Calculated properties

According to PBEsol on HSE06 geometries, a zinc–oxygen divacancy in InGaZnO4 (indium gallium zinc oxide) in P2/m (Ga and Zn ordered in rows, charge +1, spin 1/2, on the O site with 2 Ga and 2 Zn at a mean 1.99 Å, about C1 symmetry, nucleus: Zn with 4 O at 1.96 to 2.03 Å, 4.41 Å from the atom with the most spin) (remark: the isotropic part lacks core polarization) has an isotropic part of the zinc-67 hyperfine coupling of -4.30 MHz and a Zn-67 anisotropic HFCC A_dip (A∥ = A_iso + 2A_dip) of 1.09 MHz.